Computed values

At the PET-MAD-S 1.6+D3(BJ) (machine-learned potential) level, Hf₂SnS₆ [P-3m1] (1.5 GPa) shows a lowest Γ-point phonon frequency excluding acoustic modes (imaginary reported as negative) of 23.06 cm^-1.